rhombohedral Sc4AsP3 [R-3m] / DFT (r2SCAN) / magnetization M 0.00 Bohr magnetons per atom
orthorhombic Be2Re3Si4 [Fddd] / DFT (r2SCAN) / magnetization M 0.00 Bohr magnetons per atom